Calculated properties

rev-vdW-DF2 gives an ordered monolayer of the carboxylic acid C19H38O2 (R-COOH → RCOO* + ½ H2, R = octadecyl) on bare (001) face of tetragonal W₂N adopting the β-Mo₂N structure (packing density 5.46 molecules/nm², 1 per supercell) a no. of gauche bonds in tails of 0 per cell, an average number of bonds to the surface of 2 per molecule and an average distance from the adsorbate's O to the surface W atoms it is bonded to of 2.10 Å.
r2SCAN meta-GGA predicts that Ti replacing Co at the coincident-site interface formed by Si-terminated CoSi₂(111) and Ru(0001) (A = 0.86 nm² per solute, coincidence lattice of 7:13 surface meshes, azimuthal rotation 5.2°, Ru strained by 2% and 2%) (remark: this method missed its lab check; an idealized interface, with no sites tried inside the Ru; the conductor would break within itself first) has a solute-induced change in the work of separation per solute atom in the Rice-Wang model, solute on the CoSi₂ side after fracture (negative = embrittling) of 0.70 eV and an areal change in work of separation caused by the solute (negative if embrittling), solute on the CoSi₂ fracture surface of 0.13 J/m2.
PBE0-D3(BJ)/SMD//B3LYP-D4 gives Ge–Ge bond rupture on NH₂O⁻ attack in aqueous medium (germanium represented by the cluster GeH(GeH₃)₂–GeH₃) (adduct-free direct pathway, 1 M etchant, 3 added explicit waters) (remark: this method missed its lab check) a free energy of the pre-reaction complex with respect to the isolated reactants at 25 °C of 25.4 kJ/mol, a G(intermediate) − G(separated reactants) at 25 °C (bond broken, new group on the center) of 87.3 kJ/mol, a Gibbs free energy of the second transition state (H transfer) relative to the separated reactants at 25 °C of 128.7 kJ/mol and a ΔG of the product complex vs. separated reactants (25 °C) of 63.7 kJ/mol.
ωB97M-V//r2SCAN+rVV10 gives adsorption of ZrCl₄ on fluorinated wurtzite ZnO(0001) carrying 5.6 bridging F per square nanometre (coverage 0.92 per nm², reacted: split into ZrFCl3 (with F from the surface, on F and Zn) and Cl (on Zn), 1 Zr-Cl bond opened) (remark: not checked against measurements; the slab has an unscreened polarization field; other products may be lower) a reaction energy for chemisorption from the gas, with reaction at the surface (negative = exothermic) of -3.13 eV.
rev-vdW-DF2 predicts that the surface reaction CHCHCHCHCHCHO* + O* ⟶ CHCHCCHCHCHO* + OH* on the Rh(100) slab has a C-H bond length in the transition state (breaking bond) of 1.41 Å, a H-O separation at the saddle point for the nascent bond of 1.27 Å, an absolute value of the transition-state imaginary frequency, frozen slab of 1638 cm-1, a net charge on the adsorbate at the saddle point (Bader partitioning) of -1.32 e and a zero-point vibrational energy correction to the forward reaction barrier of -0.14 eV.
PBE0-D3(BJ)/SMD//B3LYP-D4 predicts that Si-H bond oxidation by H₂O₂ in aqueous solution, SiH(NH₂)₂-H cluster model of hydrogen-rich nitride or polysilazane (reactants plus 3 explicit H2O, etchant conc. 1 M, multistep oxidative route) (remark: this method missed its lab check; in ωB97M-V/SMD it lies below a neighboring minimum, so is no barrier from that side) has a relative Gibbs energy of TS2 (2 H transfers, 25 °C, separated reactants = 0) of 35.5 kJ/mol.
DD-PBE0 on HSE06 geometries gives a complex of a substitutional Be dopant and an interstitial H atom (Be_C–Hᵢ) in carbon (Fd-3m, no. 227) (charge 0, spin 1/2, about Cs symmetry, nucleus: C with 4 C at 1.50 to 1.56 Å, 1.5 Å from the atom with the most spin) (remark: probably depends on the cell's size) an isotropic HFCC for ¹³C of -7.03 MHz, an anisotropic ¹³C HFC A_aniso (A∥ = A_iso + 2A_aniso) of 2.50 MHz and a site spin magnetisation (Voronoi-cell integration) of 0.011 electrons.
LAK on r2SCAN geometries gives an O atom (bonded to 3 In and 1 Zn; 3.59 Å from the defect) at interstitial H (charge -1; as a hydroxyl; nearest metals In at 2.5 Å, In at 2.5 Å, Zn at 2.5 Å, In at 2.6 Å and In at 2.7 Å) in amorphous In-Ga-Zn-O (In:Ga:Zn = 5:1:3) (remark: such values missed their lab check; a learned potential made the glass; it may ionize in a larger cell; metals trap two of the electrons, and in HSE06 such forms are almost never as stable as charge +1; includes a lasting rearrangement of the glass) an electric quadrupole coupling constant C_Q of the O-17 nucleus of -2.33 MHz.
r2SCAN molecular dynamics gives the recoil ejection of MgF from the surface of initially bare MgO(100), then modified (O replaced by 2 F: 2.8 per nm²) (kick along the outward normal to the group MgF as a whole with ligands that it shared with its neighbours, which has 3 Mg-F and 1 F-Mg bonds to the surface and whose Mg is outermost, 1.41 nm² cell at 0 K) (remark: not checked against measurements) a residual outward E_trans of escaped MgF (est., E_recoil = 15.66 eV) of 0.42 eV.
r2SCAN+rVV10 gives the reaction AsH3(g) + CH3* → AsH2* + CH4(g) (exchange with a surface group; the molecule's H atom bonds to the surface group's C atom, and the rest of the molecule stays on the surface) at a surface Ga atom on otherwise adsorbate-free GaSb(110) surface (H on an adjacent Sb, 1.58 nm² surface cell) a change in activation energy on including ZPE, with the adsorbed state as the initial state of -0.07 eV, a change in the transition-state energy on including ZPE, versus separated reactants of -0.02 eV, a zero-point vibrational energy (ZPVE) correction to the adsorption energy of the reactant before it reacts of 0.05 eV and a change in zero-point energy from the separated reactants to the separated products of 0.07 eV.
HSE06 on r2SCAN geometries gives an In atom (bonded to 5 O and 1 H; to 5 O without the defect; 2.00 Å from the defect) at an O vacancy holding two H (charge +2; as one H on metal and a hydroxyl; the missing O was bonded to 2 In and 1 Zn; nearest metals Zn at 1.9 Å, In at 2.0 Å, In at 2.0 Å, In at 3.2 Å and Zn at 3.9 Å) in amorphous indium-zinc oxide (1:2 In:Zn) (remark: such values missed their lab check, which had only other elements; a learned potential made the glass) a ¹¹⁵In quadrupolar coupling constant C_Q of 165 MHz.
transition-state theory on r2SCAN+rVV10 predicts that a single Ti atom adsorbed at an A-type, square-microfaceted step of Os(0001) (remark: this method missed its lab check on barriers) has a rate constant k(25 °C) per path for hops along the step's lower edge of 0.047 s⁻¹, a rate constant k(100 °C) per path for hops along the step's lower edge of 31 s⁻¹, a rate constant k(250 °C) per path for hops along the step's lower edge of 51000 s⁻¹ and a rate constant k(400 °C) per path for hops along the step's lower edge of 3.1e+06 s⁻¹.
r2SCAN meta-GGA predicts that a complex of Mg substituting for In and S substituting for P (MgIn–SP) in zinc-blende indium phosphide (charge 0, atom: P with 1 Mg at 2.50 Å and 3 In at 2.53 to 2.55 Å, 2.5 Å from the defect) has a ground-state Bader charge of P of -1.06 e and a change in P Bader charge relative to the perfect crystal of -0.24 e.
HSE06 hybrid DFT predicts that Pt on Si's site next to Sb on Si's site in diamond cubic Si (Fd-3m) (charge 0, spin 1/2, about Cs symmetry, nucleus: Si with 4 Si at 2.35 to 2.37 Å, 3.85 Å from the atom with the most spin, mean of 2 alike) (remark: the isotropic part lacks core polarization) has an isotropic HFCC of ²⁹Si of -38.4 MHz and a ²⁹Si anisotropic hyperfine parameter b (with A∥ = a + 2b) of -4.92 MHz.
r2SCAN+rVV10//rev-vdW-DF2 gives AlI3 adsorbed on Al-terminated Al3Ti(110) precovered with 15.0 F per nm² (1.4 nm² cell) (remark: the same calculation in rev-vdW-DF2 missed its lab check on clean surfaces; the surface itself rearranges; it may split as it lands; the layer has a lower arrangement that the search missed; may include a further rebuilding of the surface) an adsorption energy E_ads (negative = bound) of -1.40 eV.
r2SCAN+rVV10 predicts that the band of the Ru-O stretch of O bonded to three Ru and Ti (the higher in wavenumber of 2 such; one mode per cell) at the reacting site after the step Ti(NMe2)4 → Ti(NMe2)3* + NMe2* on O/Ru(0001) at θ = 1/4 ML, hcp hollow sites, (2×2) (simulation cell of 1.0 nm²) (remark: the product may have lower forms) has an avg. bond length (stretching bonds) of 2.040 Å and an interatomic force constant along the bond axis, from the Cartesian Hessian of 8.8 eV/Å².
DFT (PBEsol) gives fcc Ir Σ3(112)[1-10] symmetrical tilt grain boundary with Nb solute (A = 0.72 nm² per solute) (remark: the same calculation in r2SCAN missed its lab check) an impurity segregation energy from substitutional solution in bulk iridium, energetically most favourable site (negative if bound) of 0.13 eV.
RPBE on r2SCAN geometries gives Cd diffusing by the vacancy mechanism in niobium nitride (P-6m2, no. 187) (N sublattice, paired with V_N, rich limits at the elemental references or the onset of spontaneous vacancy formation, other compounds not considered) (remark: the same calculation in r2SCAN missed its lab check; an upper bound; a structure wasn't relaxed in its final electronic state; diffusion in real samples may be far faster) a Nb-rich activation energy for diffusion via equilibrium vacancies of 3.80 eV and a N-rich activation energy for diffusion via equilibrium vacancies of 5.71 eV.
DFT (PBEsol) gives the band of the C-C stretch of CH3 bonded to C (mixed with the rock of CH3 bonded to C; the 3rd highest in wavenumber of 3 such; one mode per cell) at the reacting site after the step O-H* + Hf(NEtMe)4 → O-Hf(NEtMe)3* + HNEtMe on 2×1-reconstructed (100) face of germanium with each row consisting of identically oriented OH–Ge–Ge–H dimers (simulation cell of 1.3 nm²) (remark: not checked against measurements; the product may have lower forms; rough, from few k-points) an in-plane IR intensity per cell (x + y) of 13 km/mol.
r2SCAN meta-GGA gives a Zn atom (bonded to 4 O; 3.73 Å from the defect) at interstitial H (charge -1; as a hydroxyl; nearest metals Ga at 2.3 Å, Ga at 2.4 Å, In at 2.8 Å, In at 2.8 Å and Zn at 2.9 Å) in amorphous In-Ga-Zn-O (In:Ga:Zn = 1:1:2) (remark: such values missed their lab check; a learned potential made the glass; it may ionize in a larger cell; metals trap two of the electrons, and in HSE06 such forms are almost never as stable as charge +1; includes a lasting rearrangement of the glass) a ⁶⁷Zn quadrupole coupling constant (C_Q) of -21.5 MHz and an EFG asymmetry parameter η of 0.55.
r2SCAN on r2SCAN+rVV10 geometries gives an N atom (bonded to 2 C and Si, and to Si of the surface) of intact adsorbed SiH(NMe2)3 on dried a-SiO₂ with strained, exposed Si atoms and 1.4 free OH groups per nm² (adsorbed at a surface density of 0.69 × 10¹⁴ per cm²) (remark: one small patch, and a learned potential made the glass; the surface is metastable, as it has a lower form; at best metastable, as a reacted form is lower) a ground-state Bader charge of N of -1.57 e, a q_Bader(N) with the core hole (hole charge included) of -1.36 e and an adsorbate's uptake of Bader electrons in response to core ionisation (overstates the charge transfer) of 0.15.
HSE06 ΔSCF on r2SCAN geometries predicts that a Ga atom (with a share of the trapped electrons; neighbours O at 1.91, 1.95 and 1.97 Å; nearest metal Ga at 2.50 Å; 1.67 Å from the defect) at an O vacancy holding one H (charge -1; as H on metal; the missing O was bonded to 3 Ga; nearest metals Ga at 1.7 Å, Ga at 1.9 Å, Ga at 2.1 Å, Ga at 3.1 Å and Ga at 3.3 Å) in amorphous-phase Ga₂O₃ (remark: not checked against measurements; a learned potential made the glass; metals trap two of the electrons; includes a lasting rearrangement of the glass; without the cell's charged background, about 0.2 eV higher per unit of positive charge) has a ΔBE(Ga 2p) relative to the Ga mean in the defect-free film of -0.13 eV.
RPBE on r2SCAN geometries predicts that the recoil ejection of HfF from the surface of fluorinated monoclinic HfO2(001), with 7.6 bridging F per nm², then modified (O replaced by 2 F: 0.9 per nm²) (kick along the outward normal to the group HfF as a whole with ligands that it shared with its neighbours, which has 5 Hf-O, 1 Hf-F and 1 F-Hf bonds to the surface and whose Hf lies 2.23 Å below the highest atom, 1.06 nm² cell at 0 K) (remark: not checked against measurements) has a single-point removal energy of neutral HfF with no geometry optimization of 18.85 eV.
r2SCAN meta-GGA gives a pair of substitutional manganese atoms on the Cu sublattice of copper (Fm-3m, no. 225) (108-site cell, d = 4.39 Å (sites 4.37 Å apart), 2 host neighbours in common, FM-aligned moments) (remark: this method missed its lab check on indium's pairs in Cu and Ag) an E_bind (> 0 attractive, < 0 repulsive) of 0.018 eV.
LAK on r2SCAN geometries predicts that an O atom (bonded to 1 In and 3 Zn; 2.09 Å from the defect) at interstitial H (charge -1; as a hydroxyl; nearest metals Zn at 2.5 Å, In at 2.5 Å, Zn at 2.5 Å, In at 2.6 Å and Zn at 2.6 Å) in amorphous phase of InGaZnO₄ (3 K/ps quench) (remark: such values missed their lab check; a learned potential made the glass; it may ionize in a larger cell; metals trap two of the electrons, and in HSE06 such forms are almost never as stable as charge +1; includes a lasting rearrangement of the glass) has an electric quadrupole coupling constant C_Q of the O-17 nucleus of 2.23 MHz.
HSE06 ΔSCF predicts that an In atom (bonded to 4 O at 2.16 to 2.34 Å and 1 Ga at 2.77 Å; 1.9 Å from the defect's centre; 6.3 Å into the amorphous InGaZnO4 from the other interface) at an O vacancy (charge 0; 6.3 Å into the amorphous InGaZnO4 from the interface) in a stack of HfO₂ on InGaZnO₄ (both amorphous) (remark: atoms' shifts narrowly missed their lab check; one small model of the interface; includes a wider rearrangement of the stack) has an EB(In 3d, with defect) − EB(In 3d, same atom without defect) of -0.10 eV.
RPBE on r2SCAN+rVV10 geometries predicts that a shorted capacitor of wurtzite Al0.67Sc0.33N (0001) between Pt(111) electrodes (8 cation planes thick, ordered alloy with zigzag chains of the rarer cation, fcc Pt strained to fit the film, abrupt single-domain model, polarized from bottom to top, with one added H atom in the layer of cation plane 3 from the bottom, one per 55 Å², neutral cell) (remark: not checked against measurements) has a defect formation energy of the additional H, from H₂ at 0 K, without corrections of 0.56 eV.
r2SCAN+rVV10 predicts that the ligand transfer F* + SiHCl(CH3)2 → H* + SiFCl(CH3)2, which hands H to a top Ga atom (originally bonded to 5 F) on fivefold site of GaF₃(01-12) (cell area 2.01 nm²) (remark: not checked against measurements) has an E_ads of the reactant prior to reaction (more negative = stronger binding) of -1.21 eV, an energy change of reaction, separated reactants to products after desorption of -0.10 eV, a reaction energy from the separated reactants to the adsorbed products, before desorption of -1.00 eV and a desorption energy (E_des) of the gas-phase product of 0.89 eV.
r2SCAN meta-GGA gives a Zn atom (bonded to 4 O; 3.18 Å from the defect) at an O vacancy (charge 0; the missing O was bonded to 1 In and 3 Zn; nearest metals Zn at 1.7 Å, Zn at 1.9 Å, Zn at 2.0 Å, In at 2.6 Å and Zn at 3.1 Å) in amorphous indium-zinc oxide (1:5 In:Zn) (remark: such values missed their lab check; a learned potential made the glass; it may ionize in a larger cell; the sign means little, as η is near 1) a ⁶⁷Zn quadrupole coupling constant (C_Q) of -10.6 MHz and an EFG asymmetry parameter η of 0.99.
PBE0-D3(BJ)/SMD//B3LYP-D4 with 12 explicit outer waters predicts that the one-electron reduction of aqueous [WO₂F₂(OH)(H₂O)]⁻ to [WOF₂(OH)₃]²⁻ (remark: the method's mean absolute error on like measurements is 0.19 V) has a standard-state reduction potential referenced to SHE of -0.79 V.
HSE06 (relaxed in HSE06) gives one F atom replacing one O atom in amorphous In-Ga-Zn oxide (In:Ga:Zn atomic ratio 3:1:2) (O site with d(O–Ga) = 1.80 Å and d(O–In) = 2.07, 2.24 Å in the defect-free cell) (remark: a learned potential made the glass; not checked against measurements; one site in one model) a Fermi level, counted upwards from the conduction band minimum, at which the ion takes two electrons and parts into a neutral O vacancy and a distant ion (charge +1) of 0.37 eV.
CCSD(T) with measured sublimation enthalpies and rev-vdW-DF2's formation energy of the solid predicts that the reaction TiI4(g) + 3/2 Si3H8(g) → TiSi2(s) + SiI4(g) + 3 H2(g) + 3/2 SiH4(g) has a reaction enthalpy at 298 K of -1.16 eV.